KTlCu4Nb2S8 (Pm), -2% biaxial strain in the (100) plane
functional: r2SCAN
a: 5.537 Å
cell length b: 7.279 Å
c-axis length: 9.362 Å
volumetric mass density: 4.286 g cm⁻³
⟨dNN⟩: 2.422 Å
minimum first-shell distance around Nb: 2.280 Å

Ruddlesden-Popper Ba2ZrO4, ε_biax = -1.5% in the (001) plane
functional: GW (G0W0@r²SCAN)
calculated smallest direct gap: 4.975 eV

SrZrCu2Zn2 (P-3m1)
functional: PBEsol
calculated band gap Eg: 0.00 eV

NaGaAs (C2/m, No. 12), ε_biax = -3% in the (001) plane
functional: PBEsol
remark: without LO-TO splitting
ω_max(Γ): 274 cm-1

zinc tin phosphide (P-4m2, No. 115), ε_biax = +1.6% in the (001) plane
functional: PBEsol
energy difference ΔE with respect to the unstrained lattice: 3.630 meV atom⁻¹
⟨σ∥⟩ (tension positive): 1.668 GPa

L12 Pt3Sn (Pm-3m), +1% biaxial strain in the (001) plane
functional: r²SCAN+SOC
density of states within about 0.2 eV of the Fermi energy: 0.322 states/eV per atom
Fermi velocity averaged over the Fermi surface: 2.651 10⁵ m/s
energy difference ΔE with respect to the unstrained lattice: 2.310 meV atom⁻¹
⟨σ∥⟩ (tension positive): 2.257 GPa

Cu2SnS2Se (Imm2, No. 44)
functional: PET-MAD-S 1.6 (machine-learned potential)
atomic volume: 21.0 A^3/atom

WIrTiAl (F-43m, No. 216)
functional: HISS
lowest zone-centre optic mode frequency (negative when imaginary): 104.3 cm-1